Simulation summary

Task: estimate the r2SCAN result for ordered Ba₀.₅Ca₀.₅VNiSb₂ (space group No. 21).
Answer: avg. distance from Ca to its 20 NNs 3.814 Å